Computed values

Formula & Symmetry & Case & Method & Remark & Result \\
\hline
trigonal As1 Cl1 Mg2 & P3m1, #156 & - & PBE+D3(BJ) & doubtful & hole eff. mass (directional harmonic avg.) 0.306 m_e \\
rhombohedral Ag2 Hf1 Mo1 O6 & R-3, #148 & - & DFT-PBEsol & - & hole eff. mass (directional harmonic avg.) 1.664 m_e \\
3R-YCuO2 & - & at a pressure of 1.5 GPa & DFT-r2SCAN & doubtful & hole eff. mass (directional harmonic avg.) 2.996 m_e \\
orthorhombic Al1 In2 N3 & Cmcm, #63 & - & GLLB-SC & - & hole eff. mass (directional harmonic avg.) 0.948 m_e \\
orthorhombic Al1 In1 Mg1 O4 & Imma, #74 & - & DFT-r2SCAN & - & hole eff. mass (directional harmonic avg.) 1.424 m_e \\
tetragonal Ca1 O6 Sn2 Sr1 & P4/mmm, #123 & - & DFT-PBEsol & doubtful & hole eff. mass (directional harmonic avg.) 0.985 m_e \\
cubic perovskite cesium cadmium chloride & - & - & optB88-vdW & - & hole eff. mass (directional harmonic avg.) 0.622 m_e \\
monoclinic Al1 As2 In3 P2 & Cm, #8 & +1.5% (100) biaxial strain & DFT (LDA) & - & hole eff. mass (directional harmonic avg.) 0.089 m_e; ΔE vs. the undeformed cell 4.881 meV/atom; average of the two in-plane principal stresses (tension taken as positive) 2.061 GPa \\
monoclinic Bi1 Sb1 Te4 Tl2 & C2/m, #12 & - & DFT-PBE & doubtful: the gap is so narrow that the bands may be inverted & hole eff. mass (directional harmonic avg.) 0.120 m_e \\
tetragonal C5 Ge1 Si4 & I-4m2, #119 & +2.4% uniaxial strain parallel to [110] & r²SCAN+D3(BJ) & doubtful & hole eff. mass (directional harmonic avg.) 0.448 m_e \\
monoclinic Ge3 S2 Se2 Sn1 & Pm, #6 & +1.5% (001) biaxial strain & rev-vdW-DF2 & - & hole eff. mass (directional harmonic avg.) 0.539 m_e; ΔE vs. the undeformed cell 2.498 meV/atom; average of the two in-plane principal stresses (tension taken as positive) 1.225 GPa \\
orthorhombic Al1 Li4 O6 Ta1 & Amm2, #38 & ε_biax = +3% in the (100) plane, all other strains zero & DFT-PBEsol & - & hole eff. mass (directional harmonic avg.) 2.148 m_e; average of the two in-plane principal stresses (tension taken as positive) 4.140 GPa \\
trigonal S5 Se3 W4 & P3m1, #156 & ε_biax = -1.5% in the (0001) plane, all other strains zero & GFN1-xTB (tight binding) & - & hole eff. mass (directional harmonic avg.) 1.314 m_e; ΔE vs. the undeformed cell 5.864 meV/atom; average of the two in-plane principal stresses (tension taken as positive) -3.669 GPa \\
tetragonal O6 Sn1 Sr2 Ti1 & I4/m, #87 & - & mBJ & doubtful & hole eff. mass (directional harmonic avg.) 1.950 m_e \\
monoclinic Hf1 O8 Ti1 Zr2 & Cm, #8 & - & GLLB-SC & doubtful & hole eff. mass (directional harmonic avg.) 4.667 m_e \\
tetragonal Mo1 O12 W3 & I4mm, #107 & ε_biax = +2.4% in the (001) plane, all other strains zero & DFT-PBEsol & doubtful: the gap is so narrow that the bands may be inverted & hole eff. mass (directional harmonic avg.) 1.735 m_e \\
monoclinic hafnium oxide & P21/c, #14 & - & DFT-PBEsol & doubtful & hole eff. mass (directional harmonic avg.) 2.615 m_e \\
tetragonal Hg1 Na2 O2 & I4/mmm, #139 & +2.4% (001) biaxial strain & DFT-PBE & doubtful & hole eff. mass (directional harmonic avg.) 1.973 m_e \\
Ga3PAs2 & Cm & +1.2% uniaxial strain along [001] & PBE+D3(BJ) & - & hole eff. mass (directional harmonic avg.) 0.132 m_e; ΔE vs. the undeformed cell 0.952 meV/atom; tension-positive uniaxial stress 1.162 GPa \\
Al2TeSe & P-6m2 & +1.5% shear strain between [11-20] and [0001] & PBE+D3(BJ) & - & hole eff. mass (directional harmonic avg.) 0.325 m_e; ΔE vs. the undeformed cell 0.176 meV/atom; tangential stress 0.135 GPa \\
tetragonal Cd1 Pb1 Se2 & P-4m2, #115 & - & DFT-PBE & - & hole eff. mass (directional harmonic avg.) 0.682 m_e \\
orthorhombic O5 Ti1 W1 & Pmc21, #26 & - & DFT-PBEsol & doubtful & hole eff. mass (directional harmonic avg.) 4.088 m_e \\
trigonal C6 Si5 Ti1 & P31m, #157 & - & GFN1-xTB (tight binding) & doubtful & hole eff. mass (directional harmonic avg.) 3.295 m_e \\
orthorhombic Br3 Cl3 Cs2 Tl2 & Fmm2, #42 & -1.6% uniaxial strain parallel to [010] & DFT-r2SCAN & - & hole eff. mass (directional harmonic avg.) 0.481 m_e; ΔE vs. the undeformed cell 1.177 meV/atom; tension-positive uniaxial stress -0.577 GPa \\
rhombohedral Ga1 In1 S3 & R32, #155 & -0.8% (0001) biaxial strain & DFT-PBEsol & - & hole eff. mass (directional harmonic avg.) 0.609 m_e; ΔE vs. the undeformed cell 1.454 meV/atom; average of the two in-plane principal stresses (tension taken as positive) -1.400 GPa \\
trigonal Al8 S1 Se3 Te4 & P3m1, #156 & - & r²SCAN+D3(BJ) & - & hole eff. mass (directional harmonic avg.) 0.456 m_e \\
InGa2AlO6 & Cm & +1% biaxial strain in the (010) plane & revPBE+D3(BJ) & doubtful & hole eff. mass (directional harmonic avg.) 4.692 m_e \\
monoclinic Mo1 O6 W1 & P21, #4 & - & DFT-PBEsol & doubtful & hole eff. mass (directional harmonic avg.) 1.694 m_e \\
tetragonal copper(I) tetraiodomercurate(II) & - & +2.4% strain along the [110] axis, no transverse cell relaxation & DFT-PBE & - & hole eff. mass (directional harmonic avg.) 0.475 m_e; ΔE vs. the undeformed cell 1.818 meV/atom; tension-positive uniaxial stress 0.741 GPa \\
In2ScAlN4 & Cm & - & RPBE & doubtful & hole eff. mass (directional harmonic avg.) 0.495 m_e \\
tetragonal Ga2 Lu1 O6 Y1 & P4/mmm, #123 & - & DFT-PBEsol & - & hole eff. mass (directional harmonic avg.) 0.766 m_e \\
cubic Ba1 O6 Sn1 Ti1 Zr1 & F-43m, #216 & - & PBE+U & - & hole eff. mass (directional harmonic avg.) 0.871 m_e \\